At the PBEsol ΔSCF on r2SCAN geometries level, a Hf atom (bonded to 6 O at 2.04 to 2.16 Å; 3.4 Å into the monoclinic HfO2(010) from the electrode's outer plane) in a stack of monoclinic HfO₂(010) sandwiched between TiN(001) electrodes with an excess of 3.7 O atoms/nm² (remark: atoms' shifts narrowly missed their lab check; one small model of the interface; a final state screened by an electron from the metal, up to 1 eV under the poorly screened one; the oxide's binding energies are probably too high) shows a difference of the Hf 4f binding energy from that of gaseous HfF4 (the solid's counted from the Fermi level, and the gas's from the vacuum level) of -8.37 eV.